Computed values

Within DFT-PBEsol, Na2AgAsS4 in I-4 is found to have a mean atomic volume of 22.7 Å^3/atom.